Calculated properties

CeCr2CSi2 (P4/mmm), neutral C-on-Si antisite, 24-atom cell | DFT-HSE06 | mean density of states in a window of roughly ±0.4 eV centred on EF 0.570 states/eV per atom
orthorhombic Au10BaCa (Pmmm) | mBEEF | mean density of states in a window of roughly ±0.4 eV centred on EF 0.343 states/eV per atom
trigonal Pt2SSe7Ti2 (P3m1), neutral sulfur-on-selenium antisite defect (site 4 of 7), supercell of 36 atoms | HSE03 (remark: doubtful: the average over energy may be far from the value at the Fermi level itself, and can even change the other way) | mean density of states in a window of roughly ±0.4 eV centred on EF 0.199 states/eV per atom
monoclinic Pd2PtRu3Si3 (Pm), platinum-site lead, 1 of 4 replaced | BEEF-vdW | mean density of states in a window of roughly ±0.4 eV centred on EF 0.704 states/eV per atom
rhombohedral NbS4W (R3m) | vdW-DF3-opt2 | mean density of states in a window of roughly ±0.4 eV centred on EF 0.368 states/eV per atom
W4Te3S5 (Pm) | MS-PBEl | mean density of states in a window of roughly ±0.4 eV centred on EF 0.244 states/eV per atom
tetragonal MgRh5Ta4 (P4/mmm), neutral tantalum-site vacancy (site 2 of 2), supercell of 40 atoms | DFT-PBEsol | mean density of states in a window of roughly ±0.4 eV centred on EF 0.739 states/eV per atom
tetragonal NbRu6Ta2Ti3 (I4/mmm) | DFT-HSE06 | mean density of states in a window of roughly ±0.4 eV centred on EF 0.707 states/eV per atom
monoclinic Ca2In7Rh2Sn (Cm), far configuration | r2SCAN+rVV10 | mean density of states in a window of roughly ±0.4 eV centred on EF 0.237 states/eV per atom
L12 Pd3V | DFT (LDA) (remark: doubtful: the average over energy may be far from the value at the Fermi level itself, and can even change the other way) | mean density of states in a window of roughly ±0.4 eV centred on EF 0.993 states/eV per atom | near-EF spin polarization 72.40 %
hexagonal Au2Sn2Zn3 (P63/mmc), tin-site gallium, 1 of 12 replaced | HISS | mean density of states in a window of roughly ±0.4 eV centred on EF 0.269 states/eV per atom
monoclinic C2Hf3N2Ti (C2/m), neutral hafnium-site vacancy (site 3 of 4), supercell of 48 atoms | rev-vdW-DF2 | mean density of states in a window of roughly ±0.4 eV centred on EF 0.237 states/eV per atom
orthorhombic N2PZr4 (Cmcm), nitrogen-site carbon, 1 of 8 replaced | DFT-r2SCAN | mean density of states in a window of roughly ±0.4 eV centred on EF 0.425 states/eV per atom
monoclinic C6Ge3Si5 (Cm), neutral silicon-site vacancy (site 4 of 5), supercell of 42 atoms | DFT-HSE06 | mean density of states in a window of roughly ±0.4 eV centred on EF 0.044 states/eV per atom
1T-PtSe2 (P-3m1), V substituting for Pt, 1 in 9 | rVV10 | mean density of states in a window of roughly ±0.4 eV centred on EF 0.350 states/eV per atom | near-EF spin polarization 32.27 % | total spin moment per cell 1.7 μ_B | largest atomic spin magnetic moment 1.609 μ_B
Ta4W3Ru (Pmmm), neutral Ta vacancy (next to 8 W), 32-atom cell | DFT-HSE06 | mean density of states in a window of roughly ±0.4 eV centred on EF 0.498 states/eV per atom